DFT results

CuGaO₄Zn₂ in Pmn2₁ by r2SCAN meta-GGA => energy of formation -1.49 eV per atom
Ca4SnSb3 in P3m1 by r2SCAN meta-GGA => bulk modulus 37 GPa
Ca(111) on top of BAs(111)A, fit 2 by r2SCAN+rVV10 (remark: this method failed a lab check: work of separation) => work of separation 2.85 J/m²
Fm-3m Co2FeAl(100) on Pnnm CaCl2(010) by r2SCAN+rVV10 (remark: this method failed a lab check: work of separation) => work of separation 0.860 J/m²
P-3m1 Ti2O(10-10) on Pm-3m BaSnO3(100) by r2SCAN+rVV10 => shortest distance across 1.85 Å, interface dipole -0.228 eV
Mo/ZnS(001) by r2SCAN meta-GGA => interface energy 1.47 J/m²
PtAl(110) on top of BAs(110) by r2SCAN+rVV10 => shortest distance across 2.15 Å, interface dipole -0.438 eV
Ba₃Al/a-SiO₂ by r2SCAN with HSE06 band edges (remark: a learned potential made the glass; doubtful) => hole barrier 6.44 eV
In0.25Ga0.75As/In0.25Al0.6875Ga0.0625As on In0.25Ga0.75As(001) by HSE06+SOC => hole barrier from the first layer into the second 0.373 eV, calculated first layer's gap 0.883 eV
Ba₂ZnBi₂(010) on top of Zr₃GeO₈(001) by r2SCAN+rVV10 => work of separation 0.838 J/m², shortest distance across 2.77 Å, interface dipole -1.27 eV
Fm-3m NaCl(100) on I4/mmm BaO2(001), fit 2 by r2SCAN+rVV10 => work of separation 0.292 J/m², shortest distance across 2.41 Å, interface dipole 0.211 eV
NiSi₂(110)/Sb₂Te₃ monolayer by r2SCAN+rVV10 with HSE06 band edges (remark: this method failed a lab check: a barrier's change between two contacts, against spectra) => electron barrier -0.107 eV, hole barrier 0.841 eV
Fm-3m Mg2Si(111) on Fd-3m C(111) by r2SCAN+rVV10 with HSE06 band edges => conduction offset (film less substrate) -3.91 eV
SrHfO₃(010) on top of NiO(100) by r2SCAN+rVV10 with HSE06 band edges => valence offset (film less substrate) -1.24 eV, conduction offset (film less substrate) -0.123 eV
cubic ZnS(110) on top of BaSrTi₂O₆(100) [perovskite (110)] by r2SCAN+rVV10 => work of separation 0.983 J/m², shortest distance across 2.02 Å, interface dipole 1.83 eV
NaI(100) on top of BAsO₄(100) by r2SCAN+rVV10 => work of separation 0.210 J/m², shortest distance across 2.47 Å, interface dipole 0.447 eV
PtCoO₂(011̄2) on top of BaSe(100) by r2SCAN+rVV10 => shortest distance across 2.61 Å, interface dipole 1.62 eV
TiTe₂(0001) on top of LaTe(100) by r2SCAN+rVV10 => work of separation 1.12 J/m², shortest distance across 3.15 Å, contact potential 2.24 eV
CaSe(100) on top of CaCN₂(011̄2) by r2SCAN+rVV10 => work of separation 0.478 J/m², shortest distance across 2.59 Å, interface dipole 0.439 eV
IrO₂(110) on top of NaF(100) by r2SCAN+rVV10 (remark: this method failed a lab check: work of separation) => work of separation 1.06 J/m²
Zr₅Si₃/InAlP₂(001) by r2SCAN meta-GGA => interface energy -0.189 J/m²
Si0.125Ge0.875/Si0.375Ge0.625 on Ge(001) by HSE06+SOC => electron barrier from the first layer into the second -0.234 eV, hole barrier from the first layer into the second 0.142 eV, calculated first layer's gap 0.811 eV, calculated second layer's gap 0.719 eV
NaF(100) on top of SiO₂(001) [P4₃2₁2] by r2SCAN+rVV10 => shortest distance across 1.61 Å
PtSTe on PtTe2 by r2SCAN+rVV10 with HSE06 band edges (remark: this method failed a lab check: barrier for holes) => hole barrier from the lower sheet into the upper 0.507 eV
Ba₃BrN₄Re in Pnma by r2SCAN+rVV10 => energy of formation -1.30 eV per atom
Ir(100) on top of SrHfO₃(010), fit 3 by r2SCAN+rVV10 => shortest distance across 2.09 Å, interface dipole 1.90 eV
YOs4Si2 in P42/mnm by r2SCAN meta-GGA => volume 15.5 Å³ per atom
P63/mmc Ru(0001) on P-6m2 WC(10-10), fit 3 by r2SCAN+rVV10 => work of separation 5.54 J/m², shortest distance across 1.99 Å, contact potential -0.526 eV
Fm-3m Pt(111) on Fm-3m ZrO2(111) by r2SCAN+rVV10 (remark: this method failed a lab check: work of separation) => work of separation 1.27 J/m²
CaI₂(0001) on top of Si₃Ge(110) [diamond structure (100)] by r2SCAN+rVV10 => shortest distance across 2.84 Å, interface dipole -0.568 eV
vertical SnS₂/GeS heterostructure of monolayers by r2SCAN+rVV10 with HSE06 band edges (remark: this method failed a lab check: barrier for holes) => hole barrier from the lower sheet into the upper 1.77 eV
V(110)/ZrO2-terminated BaZrO₃(001) by r2SCAN+rVV10 => spacing 1.29 Å